α-cristobalite SiO$_{2}$(101) surface with 4.9 OCH$_{3}$ groups per nm², Hf atom (bonded to 4 Cl, and to 2 O of the surface) of intact adsorbed HfCl4, adsorption density 0.61 nm⁻² | r2SCAN+rVV10 | shortest Hf–Cl bond 2.33 Å | largest bonded Hf–Cl distance 2.40 Å | shortest Hf–O bond length to the surface 2.28 Å | d$_{max}$(Hf–O_surf) 2.51 Å | vertical distance above the highest heavy atom of the adsorbate-free surface 0.3 Å
monoclinic gallium(III) oxide, substitutional Be on the Ga site, Ga site surrounded by 4 O atoms averaging 1.84 Å away, m$_{tot}$(q = +1) = 2 μB, m$_{tot}$(q = 0) = 1 μB | r²SCAN (remark: the same atoms are lower as another defect; one charge would lose its carrier to a band; the host also self-traps holes; such energies were too low in their lab check) | vertical photoionization energy for hole emission from charge state +1 0.63 eV
HfZrO4 (space group Cmmm), interstitial H | HSE (remark: this charge state isn't settled) | distance between H and its nearest neighbor Hf in the -4 charge state 2.05 Å | distance between H and its nearest neighbor Hf in the -5 charge state 2.11 Å
a-InGaZnO (In:Ga:Zn = 5:1:6), In atom (bonded to 5 O; 3.56 Å from the defect) at an O vacancy holding one H (charge -1; as H on metal; the missing O was bonded to 2 In and 1 Ga; nearest metals Ga at 1.6 Å, In at 1.7 Å, In at 2.4 Å, Zn at 3.3 Å and Zn at 3.7 Å) | r²SCAN (remark: such values missed their lab check, which had only other elements; a learned potential made the glass; it may ionize in a larger cell; metals trap two of the electrons, and in HSE06 such forms are almost never as stable as charge +1; the sign means little, as η is near 1) | quadrupole coupling constant C_Q of ¹¹⁵In -277 MHz | asymmetry parameter η of the electric field gradient tensor 0.96
adsorbate-free Ta (110) facet, surface Ta atom (bonded to H and 10 Ta; level with the adsorbate-free surface's top heavy atom; one of 2 alike) beside reacted MgCp2 (split into C10H8Mg (on Ta) and 2 × H (on Ta)), adsorption density 0.81 nm⁻² | r2SCAN+rVV10 (remark: other products may be lower) | internuclear distance of the tantalum-hydrogen bond 1.93 Å | minimum Ta–Ta bond length 2.78 Å | maximum Ta–Ta bond length 3.30 Å
zinc blende gallium arsenide (space group F-43m), substitutional O on the As site next to substitutional Se on the As site, charge +1, spin 1/2, about Cs symmetry, nucleus: Ga with 2 As at 2.46 Å and 1 Se at 2.58 Å, with the most spin | HSE (remark: this charge is never the stable one; the isotropic part lacks core polarization) | ⁶⁹Ga isotropic hyperfine coupling 2469 MHz | axial hyperfine coupling constant b of ⁶⁹Ga (with A∥ = a + 2b) 75.0 MHz
c-boron nitride, substitutional Ni on the B site, charge 0, spin 3/2, about Td symmetry, nucleus: N with 3 B at 1.53 Å and 1 Ni at 1.79 Å, 1.79 Å from the atom with the most spin, mean of 4 alike | PBEsol on HSE06 geometries | isotropic ¹⁴N hfcc 3.57 MHz | dipolar hyperfine coupling T of ¹⁴N (A∥ = A$_{iso}$ + 2T) 3.97 MHz | ¹⁴N NQCC -0.34 MHz | atomic spin population (Voronoi partitioning) 0.237 electrons
a-InZnO (In:Zn = 1:1), O atom (bonded to 1 In and 3 Zn; 3.29 Å from the defect) at an O vacancy with one H 2.0 Å away (charge -1; as H on metal; the missing O was bonded to 1 In and 3 Zn; the metals nearest to the vacant site are In at 1.6 Å, Zn at 1.9 Å, Zn at 2.1 Å, Zn at 2.6 Å and Zn at 3.3 Å) | r²SCAN (remark: not checked against measurements; a learned potential made the glass; it may ionize in a larger cell; metals trap two of the electrons, and in HSE06 such forms are almost never as stable as charge +1; without the cell's charged background, about 0.2 eV higher per unit of positive charge; with the core hole its sign may differ) | O 1s BE shift (initial state only) vs. mean O BE of the defect-free film -0.04 eV | initial-state O 1s core-level shift (CLS) from the same atom's binding energy in the pristine structure 0.26 eV
AlAs:Be (F-43m, N_Be = 3.4×10²⁰ cm⁻³, 1.56% of Al sites), neutral dopants in a periodic supercell, undoped r2SCAN lattice parameters, without SOC | LAK on r2SCAN geometries (remark: the same calculation in HSE06 missed its lab check) | computed ΔE$_{g}$ (undoped host, same hole density, jellium background) 0.011 eV | m*$_{h}$,opt of the undoped host at matched carrier density with jellium compensation 0.554 mₑ | unscreened intraband plasma energy ħω_p of the undoped host cell charged with an equal number of holes in jellium 0.922 eV
NH$_{2}$NH adsorbate on Mo(110) precovered with ethylcyclopentadienyl at an areal density of 2.3 nm⁻², 1.75 nm² of surface per periodic cell | rev-vdW-DF2 | d(N_ads–Mo_surf), shortest 2.13 Å | N–H bond distance in the adsorbate 1.03 Å | N–N bond length in the adsorbate 1.46 Å
individual Pd atom on the (0001) surface of Ru | transition-state theory on RPBE with r2SCAN+rVV10's prefactor (remark: the same calculation in r2SCAN+rVV10 missed its lab check on barriers; only a scale, as the barrier is under 3 kT) | hopping rate per path in the easiest direction at 250 °C 1e+11 s⁻¹ | hopping rate per path in the easiest direction at 400 °C 2e+11 s⁻¹
interstitial N atom just below the stepped (211) surface of rhodium, 7 N adatoms per cell (9.9 nm⁻²), the most weakly bound one moved to its preferred subsurface site no deeper than 2.15 Å while the rest remain adsorbed | r2SCAN+rVV10 on rescaled rev-vdW-DF2 geometries (remark: the same calculation in rev-vdW-DF2 missed its lab check on pure metals; the slab may have a lower magnetic state; a whole plane shifted sideways, so it may depend on the slab's size; reference state: metastable, as a structure with two adatoms bonded lies lower) | relative energy vs. surface N 0.10 eV
gaseous Ta(CH3O)4F | ωB97X-D3(BJ) | dipole moment μ 0.38 D
β-Si$_{3}$N$_{4}$(0001) (NH$_{2}$: 6.0/nm², NH: 6.0/nm²), reaction N-Al(NH2)(OiPr)* + NH3 → N-Al(NH2)2* + iPrOH (co-reactant's ligand exchange; following N-H* + AlMe2(OiPr) → N-AlMe(OiPr)* + CH4 and then N-AlMe(OiPr)* + NH3 → N-Al(NH2)(OiPr)* + CH4; the grafted Al is bonded to one N and two NH2 of the surface), calculated in a cell of 1.50 square nanometers | r2SCAN+rVV10 | Δμ$_{⊥}$ per cell after the step vs. the surface before it (positive outward, any gas product removed) 0.14 e Å
H at the coherent Cu(111)–2 ML h-BN interface, 1 solute per 0.66 nm², 1:1 surface unit cell match, twist angle 0°, BN strain 0.7% and 0.7% | r2SCAN+rVV10 (remark: the same calculation in r2SCAN missed its lab check; an idealized interface, with no sites tried inside the BN; may not be fully relaxed; includes a transfer of charge that parted faces wouldn't have) | Rice-Wang change in cleavage work per impurity atom (negative when embrittling), impurity left on the BN side of the cleaved interface 2.47 eV | change in work of separation per unit area, solute on the BN fracture surface 0.60 J m-2
hafnon (hafnium silicate), substitutional N on the O site next to a Si-on-Hf antisite defect, q = 0, S = 1/2, approximate Cs symmetry | PBEsol on HSE06 geometries | spin population summed over all Hf atoms -0.01 electrons | spin population summed over all N atoms 0.81 electrons | spin population summed over all O atoms 0.19 electrons | spin population summed over all Si atoms 0.01 electrons
a-InGaZnO (In:Ga:Zn = 2:1:3), Zn atom (bonded to 4 O at 1.92 to 2.04 Å), defect-free quenched configuration #7 | HSE06 on r2SCAN geometries (remark: such values missed their lab check; a learned potential made the glass) | ⁶⁷Zn quadrupole coupling C_Q (eQV_zz/h) 20.0 MHz
cubic hafnium carbide (space group Fm-3m), Al diffusion by exchange with a vacancy, on the Hf sublattice, in a pair with one Hf vacancy | r²SCAN (remark: not checked against measurements) | binding energy of the solute–vacancy pair (positive values mean binding) 1.29 eV
gaseous Hf(OMe)4(py), name: tetramethoxo(pyridine)hafnium | ωB97X-D3(BJ) | net atomic charge of hafnium in the Hirshfeld scheme 0.78 e | q$_{min}$ (Hirshfeld, one OMe ligand) -0.26 e | most positive Hirshfeld fragment charge of a methoxo (OCH₃) ligand -0.23 e | Hirshfeld group charge of pyridine 0.23 e
O vacancy in the near-interface region of amorphous HfO$_{2}$ on a single WS$_{2}$ layer, 1.6 Å from interface 2 in a-HfO$_{2}$, coordinated by 3 Hf | HSE06+D3(BJ) (remark: one site in one model; one charge is only metastable; the defect moves or rebonds away from this site; not converged with the cell's size; a lower structure may be missing; this method missed its lab check) | (+2/0) charge transition level above the VBM of monolayer WS$_{2}$ 3.22 eV | (+2/0) transition level below the conduction band minimum of monolayer WS$_{2}$ -1.16 eV | +2/0 trap level above the valence band edge of amorphous HfO$_{2}$ 4.56 eV | E$_{C}$ − E$_{t}$ (+2/0, a-HfO$_{2}$) 0.99 eV
orthorhombic strontium bismuth tantalate (space group Cmc2$_{1}$), substitutional Mn on the Bi site | HSE (remark: this method missed its lab check on levels) | ZPL (h⁺ capture at q = -1) 2.45 eV | reorganisation energy λ for hole capture by a centre of charge -1 2.18 eV | ⟨ħω⟩ (h⁺ capture, initial q = -1) 39 meV | classical barrier for nonradiative hole capture in charge state -1 0.01 eV
amorphous In-Zn oxide (In:Zn = 2:1), In atom (bonded to 6 O; to 5 O without the defect; 3.80 Å from the defect) at interstitial H (charge +1; as a hydroxyl; nearest metals Zn at 2.3 Å, Zn at 2.4 Å, In at 2.7 Å, Zn at 2.9 Å and In at 2.9 Å) | HSE06 on r2SCAN geometries (remark: such values missed their lab check, which had only other elements; a learned potential made the glass) | quadrupole coupling constant C_Q of ¹¹⁵In 269 MHz
4H-silicon carbide, Si-on-C antisite defect next to an interstitial O atom, 4H polytype, charge 0, on the C site with 4 Si at 1.89 Å, atom: C with 4 Si at 1.80 to 1.95 Å and 1 O at 2.30 Å, 2.3 Å from the defect | PBEsol ΔSCF on r2SCAN geometries (remark: such values missed their lab check) | C 1s BE shift referenced to the same crystallographic site in the pristine host -0.44 eV | C 1s core-level shift with respect to the site-averaged pristine bulk value -0.46 eV
alpha-aluminum oxide, substitutional C on the Al site next to substitutional F on the O site, charge +3, spin 1/2, about C1 symmetry, nucleus: Al with 5 O at 1.81 to 2.00 Å, 2.0 Å from the atom with the most spin | PBEsol on HSE06 geometries | aluminum-27 nuclear quadrupole coupling eQV_zz/h 7.81 MHz | atomic spin population (Voronoi partitioning) -0.004 electrons